When the dissociation of adsorbed SiH₂Cl₂ into adsorbed SiH₂Cl and Cl on Ru(0001) is calculated with harmonic transition-state theory on rev-vdW-DF2 (remark: this method missed its lab check on barriers; it probably has a faster way to split; no saddle was found on the path; a reactant or product has no intact minimum), the log10 of the backward rate constant in s⁻¹ (300 °C, per site at unit coverages) is -13.7.
When the reaction MoO2(C2H5)I* → MoO2I* + C2H5* on Mo(110) is calculated with harmonic transition-state theory on RPBE//rev-vdW-DF2 (remark: a bond is so stretched that an adsorbate may be little more than its pieces), the log10 of the backward rate constant in s⁻¹ (300 °C, per site at unit coverages) is 5.2.
When scission of chemisorbed Co(CH₂CHCH) into adsorbed Co and adsorbed CH₂CHCH on Al/Co-terminated CoAl(110) is calculated with harmonic transition-state theory on RPBE//rev-vdW-DF2 (remark: may include the slab's own magnetism; the program warned about an electronic state), the log10 of the backward rate constant in s⁻¹ (300 °C, per site at unit coverages) is 8.7.
When the formation of SiI₂* and an adsorbed bromine atom from SiBrI₂* on silicon-terminated C49-type TiSi₂(021) (Miller indices for a < c < b) is calculated with harmonic transition-state theory on RPBE//rev-vdW-DF2 (remark: an adsorbate has partly split; the barrier may be far too high, as the path may not begin at the reactant's lowest pose; an earlier saddle may be higher), the log10 of the backward rate constant in s⁻¹ (300 °C, per site at unit coverages) is 4.4.
When Al(C₂H₅)₂* + CuI* → Al(C₂H₅)₂I* + Cu* on θ-CuAl₂(001) (Al termination) is calculated with harmonic transition-state theory on RPBE//rev-vdW-DF2 (remark: the surface itself rearranges), the log10 of the backward rate constant in s⁻¹ (300 °C, per site at unit coverages) is 5.6.
When the reaction Mo(CH3C(CH2)(CH3)N)* → Mo* + CH3C(CH2)(CH3)N* on Si-terminated tetragonal MoSi2(112) is calculated with harmonic transition-state theory on RPBE//rev-vdW-DF2 (remark: the surface itself rearranges; no saddle, and the path may rise further), the log10 of the backward rate constant in s⁻¹ (300 °C, per site at unit coverages) is 4.3.
When the reaction Mo(HI)(NH)* → Mo(NH)* + HI* on Mo/N-terminated β-Mo2N(001) is calculated with harmonic transition-state theory on r²SCAN+rVV10//rev-vdW-DF2 (remark: the same calculation in rev-vdW-DF2 missed its lab check on barriers; the program warned about an electronic state), the log10 of the backward rate constant in s⁻¹ (300 °C, per site at unit coverages) is 10.6.
We ran harmonic transition-state theory on r²SCAN+rVV10//rev-vdW-DF2 on the reaction CH3CH2OH* → CH3CHOH* + H* on Rh(111) precovered with 9.9 CO per nm² (1.01 nm² cell) (remark: the same calculation in rev-vdW-DF2 missed its lab check on clean surfaces' barriers; includes a transfer of charge that depends on the cell, and is probably overstated; the barrier may be too high, as the path starts above the reactants' lowest state; the barrier may be too low, as DFT didn't follow the whole path; the slab's lower magnetic state isn't used) and found that its log10 of the backward rate constant in s⁻¹ (300 °C, per site at unit coverages) is 6.3.
We ran harmonic transition-state theory on RPBE//rev-vdW-DF2 on the dissociation of adsorbed Ru(PF₃) into adsorbed Ru and adsorbed PF₃ on the Al-terminated RuAl(100) surface (remark: an adsorbate has partly split) and found that its log10 of the backward rate constant in s⁻¹ (300 °C, per site at unit coverages) is 1.5.